## SiH3N(CH3)2* → SiH2N(CH3)2* + H* over Si-terminated tetragonal MoSi2(112) in the presence of 2.4 (CH3)3CN per nm², supercell area of 1.65 nm²
rev-vdW-DF2 results
remark: this method missed its lab check on clean surfaces' barriers
E_TS − E_IS, with the adsorbed reactant as initial state: 1.21 eV
TS energy vs. gas-phase reactant: 0.83 eV

## c-[CCCH2CH2CCCHCH]* + O* → c-[CCCH2CHCCCHCH]* + OH* on Ir(100)
rev-vdW-DF2 results
carbon-hydrogen distance in the activated complex (bond being broken): 1.55 angstrom
H–O distance in the transition state, forming bond: 1.11 angstrom
TS imaginary mode frequency with a frozen slab (absolute value): 833 cm-1
transition-state net Bader charge of the adsorbate: -1.20 e
ZPE difference between transition state and initial state: -0.18 eV

## LaF3(s) (P-3c1), etch reaction LaF3(s) + 3 CF3COOH(g) → La(CF3COO)3(g) + 3 HF(g)
rev-vdW-DF2//r²SCAN+rVV10 results
remark: only r2SCAN+rVV10 has a lab check's verdict
overall reaction energy per removed atom: 3.73 eV

## aluminium nitride (AlN), complex formed by yttrium on the aluminum site and zinc on the aluminum site, charge 0, spin 1/2, about Cs symmetry, nucleus: N with 2 Al at 1.86 to 1.87 Å, 1 Zn at 2.07 Å and 1 Y at 2.17 Å, with the most spin
HSE06 hybrid DFT results
p-projected spin magnetization within the atom's PAW sphere: 0.417 electrons

## Re cluster with 6 atoms on Mo(110), no reaction with the surface
RPBE results
remark: the same calculation in r2SCAN+rVV10 missed its lab check
energy of the non-flat (heaped or upright) geometry referenced to the flat-lying geometry: 0.74 eV

## amorphous HfO2 with a surface fluorine density of 6.7 nm⁻², O atom (bonded to H and C, and to Hf of the surface; donating an H bond to F) of intact adsorbed iPrOH, adsorption density 0.84 nm⁻²
HSE06 ΔSCF on r²SCAN+rVV10 geometries results
remark: its lab check passed, but had no case like this; one small patch, and a learned potential made the glass; the surface is metastable, as it has a lower form; a bond of the surface opens
O 1s core ionization energy (relative to the vacuum level of the surface with no adsorbate, calibrated using one experimental peak): 539.07 eV
O 1s CLS relative to the substrate component: 3.45 eV

## Cd adatom on a free-standing 1T-ZrS2 monolayer with a nearest-neighbour S divacancy across the layer, one vacancy in the top and one in the bottom face
r²SCAN+rVV10 results
remark: this method missed its lab check; the empty opening is metastable
E_b at the lowest-energy site, relative to the free atom (positive = bound): 1.11 eV
energy at the top of the pass-through barrier, relative to the atom far from the sheet: 0.52 eV
energy at the most stable site relative to bulk Cd: 0.22 eV
formation energy of the pass-through transition state, referenced to bulk Cd: 1.84 eV
ΔE_min (ref. adatom on pristine sheet): -0.81 eV
energy relative to an adatom on the pristine sheet at the transition state for passing through: 0.82 eV

## β-Si3N4(0001) functionalized with 6.0 NH2 and 6.0 NH per square nanometer, reaction N-W(NtBu)2(NMe2)* + NH3 + NH3 → N-W(NtBu)2(NH2)* + HNMe2 + NH3 (co-reactant's ligand exchange; following N-H* + W(NtBu)2(NMe2)2 → N-W(NtBu)2(NMe2)* + HNMe2; the grafted W is bonded to one NH of the surface), cell area 1.50 nm²
rev-vdW-DF2//r²SCAN+rVV10 results
remark: not checked against measurements
co-adsorption energy of both molecules before reaction, negative if bound: -0.70 eV
energy of the separated products relative to the separated reactants: 0.37 eV
reaction energy at the best site found, after byproduct desorption and relative to the separated reactants: 0.25 eV
reaction energy from isolated reactants to adsorbed products (before desorption): 0.38 eV
E_des (both gaseous products): -0.01 eV